Calculated properties

At the r²SCAN+D3(BJ)-ATM level, Zr4NbO10 (space group Immm, No. 71) shows a volume per atom of 10.8 Å^3/atom.
According to PBE+D3(BJ), W3MoS4Te4 (space group Pm) has a volume per atom of 21.3 Å^3/atom.